Simulation summary

CsPF4 in C2 | GGA-PBEsol (remark: doubtful) | directional harmonic mean hole mass ⟨1/m_h*⟩⁻¹: 5.264 m₀